Simulation summary

| compound | space group | case | functional | result |
|---|---|---|---|---|
| Mg2Zn3S2O3 | P1 | - | PBEsol | calculated min. direct gap 1.632 eV |
| C₄F₆ | R3̄m | - | LDA | calculated min. direct gap 6.013 eV |
| LaO₆Sc₃ | Imm2 | - | HSEsol | calculated min. direct gap 5.207 eV |
| GeSrTe₂ | P4/mmm | fixed CaGeTe₂ cell | r2SCAN | calculated min. direct gap 0.826 eV |
| HgPb₃S₆Sn₂ | C2/m | - | PBEsol0 | calculated min. direct gap 1.027 eV |
| CsH₄NiRb | I4̄m2 | fixed CsRbPdH₄ cell | B1WC | calculated min. direct gap 2.761 eV |
| AlAs₄Ga₅P₂ | Pmm2 | - | GW (G0W0 from PBE) | calculated min. direct gap 1.924 eV |
| HfMg₂N₄Zr | P2/m | +1% isotropic strain within the (001) plane | GLLB-SC | calculated min. direct gap 2.665 eV |
| C4H12Si | Pnma | at 4 GPa | HSE06+D3 | calculated min. direct gap 7.939 eV |
| Ag₂Li₂S₄Ti | I4̄2m | +1% strain applied along the [001] axis | HSE06 | calculated min. direct gap 3.237 eV; median optical transition energy 5.940 eV |
| Cd₃MgS₂Te₂ | Pmm2 | +1.6% isotropic strain within the (100) plane | r2SCAN | calculated min. direct gap 1.201 eV |
| Al₃Ga₃S₆Se₂Te | Cm | +2% isotropic strain within the (001) plane | r2SCANh | calculated min. direct gap 1.730 eV |